First-principles data

Within DFT (r2SCAN), tetragonal MoNiTi6 (I4/mmm) is found to have a density of states within about 0.4 eV of the Fermi level of 1.307 states/eV per atom.
A neutral Ru-on-Sc antisite in ScNbRuRh (F-43m) (32-atom cell) was studied in hybrid DFT (HSE06), where its density of states within about 0.4 eV of the Fermi level equals 0.492 states/eV per atom.
Within DFT (r2SCAN), a neutral vacant Pt site (Va_Pt) (site 5 of 5) in tetragonal BiMg3Pt12 (P4/mmm) (32-atom host supercell) is found to have a density of states within about 0.4 eV of the Fermi level of 0.641 states/eV per atom.
Within HISS, orthorhombic NiSiTi (Pnma) is found to have a density of states within about 0.4 eV of the Fermi level of 0.196 states/eV per atom.